Simulation summary

| formula | method | interface energy [J/m²] |
|---|---|---|
| TiN contact on 3C-SiC (001) | r²SCAN | 2.50 |
| TaNi₂Ga contact on diamond (110) | r²SCAN | 3.63 |
| ScSb contact on 3C-SiC (110) | r²SCAN | 2.45 |
| ScAs contact on CdZnTe₂ (001) | r²SCAN | 0.23 |
| NiSb₂ contact on AlGaN₂ (0001) | r²SCAN | 1.47 |
| IrSi contact on SiGe (110) | r²SCAN | 1.14 |
| CoSi on Si(111), with segregated As | r²SCAN | 1.48 |
| PtZn on β-Ga2O3(010) | r²SCAN | 1.83 |
| TiPdGe contact on ZnO (0001) | r²SCAN | -1.36 |
| Os contact on Si (001) | r²SCAN | 0.87 |
| Zr₅Pb₃ contact on α-Ga₂O₃ (0001) | r²SCAN | -3.47 |
| HfSi2 on Si(111), with segregated W | r²SCAN | 1.09 |
| Ni₂In₃ contact on AlN (0001̄) | r²SCAN | 2.15 |
| HfIr3 on GaN(10-10) | r²SCAN | 1.75 |
| Ti₅Si₃ contact on Si (111), with interfacial Au | r²SCAN | 0.82 |
| TiP contact on AlN (0001) | r²SCAN | 2.15 |
| Rh₂Si contact on InGaP₂ (110) | r²SCAN | 0.53 |
| Ni₃Ge contact on β-Ga₂O₃ (010) | r²SCAN | 2.15 |
| Ru2Si on Si(001), with segregated Sn | r²SCAN | -0.03 |
| ZrNi₂Ga contact on SiGe (110) | r²SCAN | 0.36 |
| ErSi contact on ZnTe (110) | r²SCAN | 0.14 |
| AuCu contact on AlSb (001) | r²SCAN | 0.36 |
| W₂B contact on diamond (001) | r²SCAN | 3.93 |
| TaC on InAlP2(001) | r²SCAN | 1.01 |